When germanium disulfide (Cmc2₁, #36) is calculated with r²SCAN+rVV10, the shear modulus μ is 13 GPa and the Young's modulus is 33 GPa. When GeS2 (amorphous) is measured, the shear modulus is 8.9 GPa and the Young's modulus is 20 GPa.
We ran r²SCAN on Rh3Sn2Bi (P-62m) and found that its shear modulus μ is 71 GPa and its Young's modulus is 181 GPa.
We ran r²SCAN on BaTcO₃ (Pm3̄m, #221) and found that its shear modulus μ is 104 GPa and its Young's modulus is 263 GPa.
When CuBeSi (F4̄3m, #216) is calculated with r²SCAN, the shear modulus μ is 36 GPa and the Young's modulus is 97 GPa.
We ran r²SCAN+rVV10 on NaMg₂AlS₄ (Pmn2₁, #31) and found that its shear modulus μ is 18 GPa and its Young's modulus is 47 GPa.
When orthorhombic lanthanum titanium trioxide (Pnma, #62) is calculated with r²SCAN+U, the shear modulus μ is 66 GPa and the Young's modulus is 174 GPa.
When NaBiFeTaO₆ (R3, #146) is calculated with r²SCAN+U, the shear modulus μ is 64 GPa and the Young's modulus is 163 GPa.
We ran r²SCAN on CaAl4O7 (C2/c) and found that its shear modulus μ is 49 GPa and its Young's modulus is 129 GPa.